Calculated properties

Nb2W3Mo4 (space group P-3m1), (11-20) surface, 8.9 Å film by HSEsol (remark: doubtful: it includes the strain energy of another functional's geometry) -> γ_surf 3.50 J m-2
CsVSe3 (space group C2221) by MACE-MPA-0+D3(BJ) (machine-learned potential) (remark: without LO-TO splitting) -> highest phonon wavenumber at q = 0 (without LO–TO splitting) 300 1/cm
Ni4Cu5(110) (space group #139), 10.5-Å-thick slab by DFT (PBEsol) -> γ_surf 2.54 J m-2
BaMg2Ge2 (space group #139), lithium atom occupying a magnesium lattice site, 1 in every 10 substituted by r2SCAN meta-GGA -> a-axis lattice constant 4.664 Å, lattice parameter c 11.31 Å, average nearest-neighbor distance at the 4-coordinate dopant site 2.789 Å, ΔV_atom/V_atom -0.533 %
K2PbSSe(010) (space group #11), 8.6-Å-thick slab by DFT (PBEsol) -> conduction band minimum below the vacuum level 1.70 eV
LiH2N, nickel atom occupying a lithium lattice site in a sheet, doped with 12.5% nickel by DFT (PBEsol) (remark: doubtful) -> conduction band minimum below the vacuum level 2.12 eV
TaNb10 (space group #12) by DFT (PBEsol) -> D(E) averaged from about 0.4 eV below to about 0.4 eV above E_F 1.385 states/eV per atom, Voigt–Reuss–Hill shear modulus 31.55 GPa, VRH Young's modulus 89.57 GPa, polycrystalline Poisson's ratio ν (Hill average) 0.419, longitudinal acoustic velocity (polycrystalline average) 4.875 km/s, transverse elastic wave velocity in the polycrystal 1.817 km/s
LaHfAu2Ga2 (space group #38), neutral vacancy on the gallium sublattice, 24 atoms per supercell, pure elements as reference by PET-OMAD-S (machine-learned potential) -> E_f 2.04 eV
TaSn2S2Se4 (space group C2/m) by HSE06+D3(BJ) -> D(E) averaged from about 0.2 eV below to about 0.2 eV above E_F 0.106 states/eV per atom
trirutile MgBi2O6, antimony atom occupying a bismuth lattice site, doped with 25% antimony by r2SCAN meta-GGA (remark: doubtful) -> theoretical largest gap near E_F 1.091 eV [expt.: undoped MgBi2O6 (P42/mnm): optical gap 1.8 eV (diffuse reflectance)]
Sn6Sb2TeSe3 (space group #2), neutral antimony self-interstitial, supercell of 36 atoms by r2SCAN meta-GGA -> D(E) averaged from about 0.4 eV below to about 0.4 eV above E_F 0.311 states/eV per atom
SrScSn(100) (space group #129), 4.8-Å-thick slab by DFT (PBEsol) -> vacuum work function 2.78 eV